Calculated properties

Ag3Ca4Mg [P4/mmm, No. 123], neutral calcium vacancy defect (VCa), 32-site supercell by HSE06 -> D(E) averaged from about 0.4 eV below to about 0.4 eV above EF 0.558 states/eV per atom
AuCoIn3 [P3m1, No. 156], lead dopant on an indium site (PbIn) (9-fold site), 1 in every 18 substituted by r²SCAN -> D(E) averaged from about 0.4 eV below to about 0.4 eV above EF 0.370 states/eV per atom
ordered SnS0.75Se0.75Te0.5 [Pm, No. 6], phosphorus dopant on a sulfur site (PS) (site 3 of 3), 1 in every 6 substituted by r2SCAN+rVV10 -> D(E) averaged from about 0.4 eV below to about 0.4 eV above EF 0.197 states/eV per atom
Co4Ge4Nb3 [Immm, No. 71] by HSE06 -> D(E) averaged from about 0.4 eV below to about 0.4 eV above EF 0.368 states/eV per atom
Mn12Ge2SnSi [Fm-3] by HISS -> D(E) averaged from about 0.4 eV below to about 0.4 eV above EF 0.325 states/eV per atom, spin polarization near the Fermi level -5.00 %, max. atomic spin moment ms 4.112 μB
NbSnTi2 [P4/mmm, No. 123] by r2SCAN+SOC -> D(E) averaged from about 0.4 eV below to about 0.4 eV above EF 0.831 states/eV per atom
MnFe2Co3Ni6 [P2/m], Ag substituting for Fe, 1 in 4 by r²SCAN -> D(E) averaged from about 0.4 eV below to about 0.4 eV above EF 0.765 states/eV per atom, spin polarization near the Fermi level -58.35 %, total spin magnetic moment of the cell 34.64 μB, max. atomic spin moment ms 3.517 μB
ZrCo2BSi [I4mm], Zn substituting for Co, 1 in 10 by r²SCAN -> D(E) averaged from about 0.4 eV below to about 0.4 eV above EF 0.505 states/eV per atom
ordered Zr0.5Ti0.5Se1.5Te0.5 [P3m1, No. 156], neutral tellurium vacancy defect (VTe), 54-site supercell by r²SCAN -> D(E) averaged from about 0.4 eV below to about 0.4 eV above EF 0.374 states/eV per atom
WSnS3Se [Imm2] by rev-vdW-DF2 -> D(E) averaged from about 0.4 eV below to about 0.4 eV above EF 0.394 states/eV per atom
CoIrPt [I4mm, No. 107], nickel dopant on an iridium site (NiIr), 1 in every 18 substituted by PBEsol -> D(E) averaged from about 0.4 eV below to about 0.4 eV above EF 1.243 states/eV per atom, spin polarization near the Fermi level -2.27 %, max. atomic spin moment ms 1.654 μB
FePtPd2Ni4 [Pmmm], Au substituting for Ni (next to 4 Ni, 4 Pd and 4 Pt), 1 in 16 by PBEsol -> D(E) averaged from about 0.4 eV below to about 0.4 eV above EF 1.159 states/eV per atom, spin polarization near the Fermi level -42.17 %, total spin magnetic moment of the cell 25.07 μB, max. atomic spin moment ms 3.020 μB
InIr8La3 [R3m, No. 160] by vdW-DF -> D(E) averaged from about 0.4 eV below to about 0.4 eV above EF 0.952 states/eV per atom
Nb4N5 [I4/m], O substituting for N (5-fold site), 1 in 20 by PBEsol -> D(E) averaged from about 0.4 eV below to about 0.4 eV above EF 0.256 states/eV per atom
TaNb4VC3 [P1], neutral V vacancy, 36-atom cell by r2SCAN+D3(BJ)-ATM -> D(E) averaged from about 0.4 eV below to about 0.4 eV above EF 0.473 states/eV per atom
π-Al9FeMg3Si5, zinc dopant on an aluminum site (ZnAl) (3-fold site), 1 in every 18 substituted by r²SCAN -> D(E) averaged from about 0.4 eV below to about 0.4 eV above EF 0.196 states/eV per atom